Simulation summary

## MoCl (R-3m, rhombohedral)
DFT-LDA results
electronic density of states near the Fermi level (within about 0.2 eV): 1.021 states/eV per atom
average Fermi velocity: 2.374 10⁵ m/s

## SbB7N8 (P-6m2, hexagonal)
PBE+D3(BJ) results
cell volume per atom: 10.7 Å³/atom